Simulation summary

cinnabar-phase CdTe
functional: HSE
calculated largest energy gap near the Fermi level: 0.863 eV
calculated E_gap (HOMO-LUMO): 0.863 eV
observed: CdTe (F-43m): band gap 1.4 eV (298 K, direct)

Zn6S2Se3Te (#115)
functional: r²SCAN
cell parameter a: 4.006 Å
lattice parameter c: 16.85 Å

MgBaB2O5 (#5), Rb_Ba, 1-in-6 replacement
functional: PET-OMat-S (machine-learned potential)
ΔE_sub: 3.4 eV

Cu6La2Sr, (10-10) film, ~13 Å slab cut parallel to {11-20} of the hexagonal parent structure, with Ag occupying the outermost Cu sites
functional: vdW-DF2
N(E) within ~0.2 eV of E_F: 0.746 states/eV per atom

Ga3ZnY2 (#156), neutral V_Y (site 1 of 2), 24-atom cell, μ_i = μ_i(pure element)
functional: r²SCAN
energy of formation: 2.6 eV

MgSiO3 perovskite, Cu_Mg, 1-in-8 replacement
functional: PBEsol+SOC
cell spin magnetic moment: 0.993 μ_B
highest spin magnetic moment among all atomic sites: 0.602 μ_B
maximum absolute local orbital moment: 0.054 μ_B

Bi3Ga3Zr10 (#189), neutral Ga_Zr (next to 3 Bi, 2 Ga and 10 Zr), 32-atom cell, μ_i = μ_i(pure element)
functional: GGA-PBEsol
energy of formation: 0.6 eV

Sr3SeTe2 (#71), (001)-oriented surface, 13.8 Å thick layer
functional: mBEEF
electron affinity χ: 2.6 eV

Fe4Co (Fmmm)
functional: BEEF-vdW
magnetic moment: 2.3 Bohr magnetons per atom

Al4InPAs4 (#44), Mg_Al (site 2 of 4), 1-in-20 replacement
functional: SOGGA
remark: doubtful: it includes the strain energy of another functional's geometry
ΔE_sub: 0.8 eV

La2Ni2GeSi (P-6m2), (11-20) surface, 4.1 Å film
functional: HISS
N(E) within ~0.2 eV of E_F: 0.641 states/eV per atom

Zn4MgCa2Ge3 (#115), Ag_Mg, 1-in-4 replacement
functional: HISS
N(E) within ~0.4 eV of E_F: 0.165 states/eV per atom

NbCu2Zn3 (P4/mmm)
functional: MACE-MPA-0 (machine-learned potential)
remark: doubtful: it relaxed to a cell whose proportions differ from the given one's by over 8%
elastic stiffness coefficient c44: 101.8 GPa
Poisson's ratio from the Hill-averaged bulk and shear moduli: 0.328
polycrystalline P-wave velocity: 4.958 km s⁻¹
polycrystalline transverse sound velocity: 2.506 km s⁻¹
Θ_D (elastic): 346.8 K

YbB12 (#225), (001)-oriented surface, 7.5 Å thick layer
functional: HSE
remark: doubtful
electron work function: 5.0 eV
observed: YbB12 (phase not stated): work function 4.2 eV (compact sample, effective value at 1900 K, thermionic emission)

OsLi2Cl6 (#148)
functional: r²SCAN+rVV10
N(E) within ~0.2 eV of E_F: 0.499 states/eV per atom
spin polarization near E_F: -100 %
highest spin magnetic moment among all atomic sites: 1.312 μ_B

Hf6SiBi2 (P31m), neutral Hf vacancy (11-fold site), 27-atom cell, from the pure elements
functional: GGA-PBEsol
energy of formation: 1.5 eV

MnTiTe4 (#164), neutral V_Mn, 24-atom cell, μ_i = μ_i(pure element)
functional: rVV10
energy of formation: 1.5 eV

Ag3Ti4 (#139)
functional: r²SCAN
N(E) within ~0.4 eV of E_F: 0.603 states/eV per atom

GdPt2In (P63/mmc), (10-10) surface, 3.9 Å film
functional: HSE
magnetic moment: 1.8 Bohr magnetons per atom

TiYGe (#139), neutral Ti_Y, 30-atom cell, μ_i = μ_i(pure element)
functional: GGA-PBEsol
energy of formation: 0.9 eV

Pd4Zr3Sb4 (#121), neutral V_Sb (site 1 of 2), 33-atom supercell
functional: GGA-PBEsol
remark: doubtful: the moment doesn't fit the electron count, so bands are partly filled on this k-mesh
cell spin magnetic moment: 0.603 μ_B
highest spin magnetic moment among all atomic sites: 0.074 μ_B

Sc2Ti2CBi2, (001) film, thickness: approx. 15 Å, indexing: ordered cell
functional: MS-PBEl
electron work function: 3.0 eV

TiZr5N6 (#164), neutral N_i, 36-atom cell, μ_i = μ_i(pure element)
functional: GGA-PBEsol
energy of formation: 2.9 eV

FeGa3 (P42/mnm), Pt substituting for Fe, 1 in 8
functional: r²SCAN
remark: doubtful
cell parameter a: 6.240 Å
lattice parameter c: 6.538 Å
average distance from the impurity site to the 9 nearest atoms: 2.580 Å
relative change in volume per atom: 2.447 %